Computed values

Formula & Symmetry & Theory & Remark & Mixing energy relative to NaInP and NaInAs in the C2/m structure [meV per atom] \\
\hline
triclinic Na4In4As3P & P1, No. 1 & r2SCANh & doubtful: it includes the strain energy of another functional's geometry & 1.028 \\